Simulation summary

Q: What does HSE06-D3(BJ)//r2SCAN+rVV10 with a CCSD(T) cluster correction give for the etch step (*O)3SnF + H2O(g) → (*O)2SnF(OH)···*OH (H2O adding across the Sn-O back bond; Sn in place of the reacting Si atom) on hydroxylated (101) face of α-cristobalite (SiO₂) bearing 4.9 Q³ silanols per nm² (A_cell = 1.63 nm²) (remark: not checked against measurements)?
A: The E_ads of the reactant (negative if bound) is -0.87 eV and the product energy relative to the separated reactants is -0.54 eV.

Q: What does HSE06-D3(BJ)//r2SCAN+rVV10 give for the reaction SiH2Cl2(g) → SiH2Cl* + Cl* (dissociative adsorption) at two neighbouring top atoms (bare Si and bare Si) on H/Si(111) surface, H-covered everywhere but the reaction site (in-plane supercell area 1.15 nm²) (remark: not checked against measurements)?
A: The reactant adsorption energy (negative if bound) is -0.49 eV and the reaction energy from separated reactants to product is -2.75 eV.